Calculated properties

formula & space group & case & method & remark & result \\
\hline
α-quartz silica & P3_221 & Pd_{Si}, μ_tot(q = 0) = 2 μB, μ_tot(q = -1) = 1 μB, q = -1 in a metastable atomic configuration & DD-r2SCAN & the spin is unsure; a lower state was found; from an extrapolated curve; such barriers missed their lab check, and real ones can be far lower & hole capture barrier Eb (classical, CCD, initial charge state q = -1) 2.48 eV \\
zinc blende SiGe & - & Pd_{Si}, atomically ordered alloy, net magnetization 1 μB/cell (q = -1), 0 μB/cell (q = -2) & HSE & the spin is unsure; from an extrapolated curve; such barriers missed their lab check, and real ones can be far lower & hole capture barrier Eb (classical, CCD, initial charge state q = -2) 1.18 eV \\
diamond cubic silicon & - & Y_{i}, net spin moment: 0 μB for charge +3, 1 μB for charge +2 & HSE & from an extrapolated curve; such barriers missed their lab check, and real ones can be far lower & classical electron capture barrier at charge +3 from the configuration coordinate diagram 2.45 eV \\
sapphire (alumina) & - & Rh_{i}, net spin moment: 2 μB for charge +1, 1 μB for charge 0 & r²SCAN & from an extrapolated curve; such barriers missed their lab check, and real ones can be far lower & classical electron capture barrier at charge +1 from the configuration coordinate diagram 0.04 eV; hole capture barrier Eb (classical, CCD, initial charge state q = 0) 1.52 eV \\